Simulation summary

According to r²SCAN+rVV10, BaIn$_{3}$Mg (I-4m2, No. 119) has a solar absorptance α$_{s}$ (flat surface) of 43 %, a plasmonic quality factor −ε$_{1}$/ε$_{2}$ at 633 nm of 0.00, a reflectance (633 nm) of 57 %, a visible light transmittance of a film 10 nm thick of 20 % and a reflectance contrast between polarisations at 633 nm of 6 points.

At the DFT (r2SCAN) level, PdTl (P63/mmc) shows a solar absorptance α$_{s}$ (flat surface) of 28 %, a plasmonic quality factor −ε$_{1}$/ε$_{2}$ at 633 nm of 1.04, a reflectance (633 nm) of 69 % and a visible light transmittance of a film 10 nm thick of 36 %.

According to DFT (r2SCAN), LuMgPd2 (R-3m) has a solar absorptance α$_{s}$ (flat surface) of 30 %, a plasmonic quality factor −ε$_{1}$/ε$_{2}$ at 633 nm of 0.87, a reflectance (633 nm) of 65 %, a visible light transmittance of a film 10 nm thick of 40 %, a reflectance contrast between polarisations at 633 nm of 3 points and an average interband ε$_{2}$ from 800 to 2500 nm of 26.4.

At the r²SCAN+rVV10 level, BiKTl$_{2}$ (Fm-3m, No. 225) shows a solar absorptance α$_{s}$ (flat surface) of 45 %, a plasmonic quality factor −ε$_{1}$/ε$_{2}$ at 800 nm of 0.00 and an E$_{p}$,mid/E$_{p}$,max of the three principal plasma energies of 1.

At the r²SCAN+rVV10 level, ThAsTe (P4/nmm) shows a solar absorptance α$_{s}$ (flat surface) of 55 %, a plasmonic quality factor −ε$_{1}$/ε$_{2}$ at 633 nm of 0.00, a reflectance (633 nm) of 32 %, a visible light transmittance of a film 200 nm thick of 1 %, a reflectance contrast between polarisations at 633 nm of 12 points and an E$_{p}$,mid/E$_{p}$,max of the three principal plasma energies of 1.

At the DFT (r2SCAN) level, Pd$_{2}$Si$_{2}$Sr (I4/mmm, No. 139) shows a solar absorptance α$_{s}$ (flat surface) of 36 %, a plasmonic quality factor −ε$_{1}$/ε$_{2}$ at 633 nm of 1.00, a reflectance (633 nm) of 67 %, a visible light transmittance of a film 10 nm thick of 51 %, a reflectance contrast between polarisations at 633 nm of 18 points and an E$_{p}$,mid/E$_{p}$,max of the three principal plasma energies of 0.94.

At the DFT (r2SCAN) level, tetragonal Mo2B (I4/mcm) shows a solar absorptance α$_{s}$ (flat surface) of 39 %, a plasmonic quality factor −ε$_{1}$/ε$_{2}$ at 633 nm of 0.00, a reflectance (633 nm) of 55 %, a reflectance contrast between polarisations at 633 nm of 4 points and an E$_{p}$,mid/E$_{p}$,max of the three principal plasma energies of 0.88.

At the r²SCAN+rVV10 level, BaGeHSn (P4/nmm, No. 129) shows a solar absorptance α$_{s}$ (flat surface) of 51 %, a plasmonic quality factor −ε$_{1}$/ε$_{2}$ at 633 nm of 0.00 and a reflectance (633 nm) of 39 %.

At the r²SCAN+rVV10 level, Bi$_{2}$Li$_{3}$Pt$_{2}$ (Pmn2$_{1}$, No. 31) shows a solar absorptance α$_{s}$ (flat surface) of 37 % and an E$_{p}$,mid/E$_{p}$,max of the three principal plasma energies of 0.93.

According to DFT (r2SCAN), Cd$_{2}$In$_{2}$Mg$_{4}$Te (P-3m1, No. 164) has a solar absorptance α$_{s}$ (flat surface) of 19 %, a plasmonic quality factor −ε$_{1}$/ε$_{2}$ at 800 nm of 0.87, a reflectance (800 nm) of 78 % and a visible light transmittance of a film 10 nm thick of 19 %.

According to DFT (r2SCAN), Sr3Pd3CdAs4 (Pmmm) has a solar absorptance α$_{s}$ (flat surface) of 57 %, a plasmonic quality factor −ε$_{1}$/ε$_{2}$ at 633 nm of 0.00, a reflectance (633 nm) of 38 %, a visible light transmittance of a film 10 nm thick of 35 %, a reflectance contrast between polarisations at 633 nm of 33 points and an average interband ε$_{2}$ from 800 to 2500 nm of 10.3.

According to DFT (r2SCAN), CaGaGe (P63/mmc) has a solar absorptance α$_{s}$ (flat surface) of 50 %, a plasmonic quality factor −ε$_{1}$/ε$_{2}$ at 555 nm of 0.00, a reflectance (555 nm) of 51 %, a visible light transmittance of a film 10 nm thick of 22 %, a reflectance contrast between polarisations at 555 nm of 0 points and an E$_{p}$,mid/E$_{p}$,max of the three principal plasma energies of 0.63.